Calculated properties

Calculations on the point defect N(O) (site 1 of 2) in Ti3NiO6 in R3 (8.33% N) with optB88-vdW yield a net μ_spin per cell of 1 μ_B and a largest on-site spin moment of 1.081 μ_B.